- Al2Ti in Cmmm, no. 65, (010)-oriented surface, t_film = 17.9 Å: LDA calculated bandgap energy 0.00 eV
- Al2Ga3P4As in Cm, no. 8, (010)-oriented surface, t_film = 7.8 Å: WC VBM depth below vacuum 5.45 eV
- AuI in P42/ncm, sheet, 2 layers: r²SCAN+rVV10 average electron effective mass 0.73 m_0
- alpha-tellurium dioxide, neutral vacancy on the Te sublattice, 24-atom supercell, Te-rich conditions: PBE+D3 defect formation energy 6.40 eV
- BaZrO3 (BZO) in I4/mcm, no. 140, (100)-oriented surface, t_film = 11.9 Å: PBE surface energy γ 1.05 J/m²
- Zn2CdTe3 in P3m1, no. 156, (11-20)-oriented surface, t_film = 8.7 Å: PBE+D3 (remark: doubtful: it includes the strain energy of another functional's geometry) surface energy γ 0.36 J/m²
- Fe (iron) in R-3m, no. 166, +4.5% biaxial strain in the (111) plane: LDA DOS within ~0.4 eV of EF 0.965 states/eV per atom, spin polarisation near the Fermi level 24.72 %, maximum spin magnetic moment on a single atom 2.247 Bohr magnetons [lab value: unstrained Fe (γ (fcc)): ordered moment 0.7 μB (for Fe, precipitates in fcc copper, 1.5-4.6 K, neutron diffraction)]
- TiAgGe, slab model of the (10-10) surface, ca. 12 Å thick, in the ordered crystal's own setting: WC DOS within ~0.2 eV of EF 0.789 states/eV per atom, spin polarisation near the Fermi level -7.53 %, maximum spin magnetic moment on a single atom 0.906 Bohr magnetons
- Zn2GaAl3O8 in R-3m: PBEsol volume 9.7 Å³ per atom
- PtSSe in P3m1, no. 156, neutral F interstitial defect, 24-atom simulation cell, with respect to the elemental phases: LDA (remark: doubtful: it includes the strain energy of another functional's geometry) defect formation energy -1.49 eV
- In2AuCu2Ag3 in Pmm2, no. 25: r²SCAN+rVV10 (remark: doubtful: it includes the strain energy of another functional's geometry) formation energy from the elements 0.10 eV atom⁻¹
- GeBiSbSe4 in R3m, no. 160, substitutional Pb on the Bi site, sublattice concentration 1/4: rev-vdW-DF2 calculated widest band gap in the vicinity of the Fermi level 0.319 eV, calculated ε(lowest unoccupied) − ε(highest occupied) 0.000 eV
- Cs3RbCl4 in Im-3m: PBE harmonic mean of the directional hole effective masses 1.292 m_0
- Zr4Hf2CN5 in C2/m, no. 12: PET-MAD-S 1.6 (machine-learned potential) modulus of rigidity (Hill average) 142.2 GPa, isotropic Young's modulus in the Voigt–Reuss–Hill (VRH) scheme 348.3 GPa, ω_max(Γ) of the simulation cell 592.6 cm-1, alloy formation enthalpy from the C2/m parent compounds Hf6CN5 and Zr6CN5 -11.48 meV atom⁻¹, Voigt-Reuss-Hill Poisson ratio ν_VRH 0.225, polycrystalline longitudinal elastic wave velocity vl 6.609 km s⁻¹
- Ge3N4 (germanium(IV) nitride) in I-43d, no. 220, neutral vacancy on the Ge sublattice, 28-atom supercell, Ge-rich conditions: rev-vdW-DF2 (remark: doubtful: it includes the strain energy of another functional's geometry) defect formation energy 7.76 eV
- MnP-type IrSi in Pnma, (100) surface, 11.1 Å film: PET-MAD-S 1.6 (machine-learned potential) surface energy γ 2.63 J/m²